First-principles data

## In1 Lu1 (P4/mmm, #123)
r²SCAN+SOC results
DOS near EF (about ±0.4 eV): 0.651 states/eV per atom

## MgAu2F8 (C2/m), -4.5% biaxial strain in the (001) plane, other dimensions held
DFT (r2SCAN) results
computed Eg^dir: 2.193 eV

## NbWSSe3 (P3m1), -0.8% biaxial strain in the (0001) plane
BEEF-vdW results
computed bandgap energy: 0.00 eV

## As1 N3 Nb2 Ta2 (Pmm2, #25), -0.8% (001) biaxial strain
DFT (PBEsol) results
remark: without LO-TO splitting
highest-frequency Γ mode without LO–TO splitting: 546 cm^-1

## Cd1 Hg1 S4 Zn2 (P-42m, #111), shear strain of +5.4% between the [110] and [001] directions
DFT (PBEsol) results
frequency of the lowest Γ-point optical mode (negative values denote imaginary frequencies): 41.28 cm^-1

## ordered ZnS0.25Te0.75 (Pmm2, #25)
MS0 results
V/N: 25.9 Å^3/atom

## Cu8 Ru1 (I4/mmm, #139)
DFT (PBEsol) results
K0: 182 GPa

## Ge1 Se6 Si1 Zn2 (R3, #146)
HSEsol results
computed bandgap energy: 0.89 eV